Simulation summary

Calculations on a shorted capacitor of polar (Pca21) Hf0.5Zr0.5O2 (001) between RuAl(110) electrodes (8 cation planes thick, ordered alloy, CsCl-type RuAl strained to fit the film, abrupt single-domain model, polarization counted from cubic fluorite, with 1/2 F added for each outermost cation at its top interface, polarized away from the top interface, at the interface that the polarization points away from) with r2SCAN+rVV10 (remark: not checked against measurements) yield an areal density of Hf(film)–Al(electrode) contacts of 3.8 per nm², a d_min(Hf_film–Al_electrode) of 3.13 Å, an interatomic distance averaged over Hf(film)···Al(electrode) contacts of 3.39 Å, an areal density of Zr(film)–Al(electrode) contacts of 3.8 per nm², a d_min(Zr_film–Al_electrode) of 3.17 Å and an interatomic distance averaged over Zr(film)···Al(electrode) contacts of 3.40 Å.